Computed values

Calculations on an O atom (bonded to 1 Ga and 2 Zn; 2.61 Å from the defect) at an O vacancy holding one H (charge -1; as H on metal; the missing O was bonded to 1 Ga and 3 Zn; nearest metals Ga at 1.7 Å, Zn at 1.8 Å, Zn at 2.3 Å, Zn at 2.6 Å and Zn at 3.1 Å) in a-GaZnO (Ga:Zn = 1:5) with r2SCAN meta-GGA (remark: such values missed their lab check; a learned potential made the glass; it may ionize in a larger cell; metals trap two of the electrons, and in HSE06 such forms are almost never as stable as charge +1; the sign means little, as η is near 1) yield a C_Q(¹⁷O) of 4.62 MHz and an EFG asymmetry parameter η of 0.90. Calculations on an O atom (bonded to 3 In at 2.09 to 2.22 Å) in amorphous In-Ga oxide (In:Ga = 2:1) (defect-free, quenched sample 8) with LAK on r2SCAN geometries (remark: such values missed their lab check; a learned potential made the glass) yield a C_Q(¹⁷O) of 5.57 MHz. With LAK on r2SCAN geometries, we obtain for an O atom (bonded to 3 In and 1 Zn; 3.12 Å from the defect) at an O vacancy holding one H (charge +1; as H on metal; the missing O was bonded to 2 In and 2 Zn; nearest metals Zn at 1.8 Å, In at 2.2 Å, In at 2.2 Å, Zn at 2.9 Å and Zn at 3.5 Å) in amorphous 5:1:3 indium-gallium-zinc oxide (remark: such values missed their lab check; a learned potential made the glass) a C_Q(¹⁷O) of -1.45 MHz. With r2SCAN with semicore states, we obtain for an O atom (bonded to 3 In at 2.01 to 2.11 Å) in amorphous In-Ga-Zn oxide (In:Ga:Zn = 10:1:1) (defect-free, quenched sample 7) (remark: such values missed their lab check; a learned potential made the glass) a C_Q(¹⁷O) of -2.07 MHz. With r2SCAN with semicore states, we obtain for an O atom (bonded to 3 In and 1 Zn at 1.97 to 2.22 Å) in a-InZnO (In:Zn = 5:1) (defect-free, quenched sample 7) (remark: such values missed their lab check; a learned potential made the glass) a C_Q(¹⁷O) of -1.63 MHz. With r2SCAN meta-GGA, we obtain for an O atom (bonded to 3 In and 1 Ga; 3.99 Å from the defect) at interstitial H (charge -1; as H on metal; nearest metals In at 1.7 Å, Ga at 2.4 Å, Ga at 2.9 Å, In at 2.9 Å and In at 3.2 Å) in amorphous 3:1:1 indium-gallium-zinc oxide (remark: such values missed their lab check; a learned potential made the glass; usually not the lowest form at this charge) a C_Q(¹⁷O) of 2.51 MHz and an EFG asymmetry parameter η of 0.55. With LAK on r2SCAN geometries, we obtain for an O atom (bonded to 1 In and 3 Zn; 3.58 Å from the defect) at an O vacancy holding one H (charge +1; as H on metal; the missing O was bonded to 4 In and 1 Zn; nearest metals Zn at 2.1 Å, In at 2.3 Å, In at 2.3 Å, In at 2.5 Å and In at 2.7 Å) in a-InZnO (In:Zn = 2:1) (remark: such values missed their lab check; a learned potential made the glass; the sign means little, as η is near 1) a C_Q(¹⁷O) of 2.27 MHz. With LAK on r2SCAN geometries, we obtain for an O atom (bonded to 1 In and 2 Ga at 1.82 to 2.36 Å) in amorphous 2:3:1 indium-gallium-zinc oxide (defect-free, quenched sample 3) (remark: such values missed their lab check; a learned potential made the glass) a C_Q(¹⁷O) of 4.03 MHz. With r2SCAN with semicore states, we obtain for an O atom (bonded to 3 Ga at 1.88 to 1.90 Å) in am-Ga2O3 (defect-free, quenched sample 6) (remark: such values missed their lab check; a learned potential made the glass) a C_Q(¹⁷O) of 4.61 MHz. Calculations on an O atom (bonded to 3 Ga; 3.42 Å from the defect) at an O vacancy (charge +2; the missing O was bonded to 2 Ga and 1 Zn; nearest metals Ga at 2.0 Å, Ga at 2.1 Å, Zn at 2.5 Å, Ga at 3.6 Å and Zn at 3.7 Å) in a-GaZnO (Ga:Zn = 5:1) with r2SCAN meta-GGA (remark: such values missed their lab check; a learned potential made the glass) yield a C_Q(¹⁷O) of 4.62 MHz and an EFG asymmetry parameter η of 0.82. With r2SCAN meta-GGA, we obtain for an O atom (bonded to 2 In and 2 Zn; 3.79 Å from the defect) at an O vacancy (charge 0; the missing O was bonded to 1 In and 3 Zn; nearest metals Zn at 1.5 Å, Zn at 2.0 Å, Zn at 2.4 Å, In at 2.5 Å and Zn at 3.1 Å) in a-InZnO (In:Zn = 1:5) (remark: such values missed their lab check; a learned potential made the glass) a C_Q(¹⁷O) of 2.04 MHz and an EFG asymmetry parameter η of 0.81. With LAK on r2SCAN geometries, we obtain for an O atom (neighbours Ga at 1.85 Å (which has 4 O), Ga at 1.89 Å (5 O), Ga at 1.94 Å (5 O); 2.37 Å from the defect) at an O vacancy with one H 4.3 Å away (charge +1; as H on metal; the missing O was bonded to 1 In and 2 Ga; the metals nearest to the vacant site are Ga at 1.9 Å, In at 2.0 Å, Ga at 2.3 Å, In at 2.9 Å and Ga at 3.5 Å) in a-InGaO (In:Ga = 1:2) (remark: such values missed their lab check; a learned potential made the glass) a C_Q(¹⁷O) of 5.37 MHz and an EFG asymmetry parameter η of 0.38.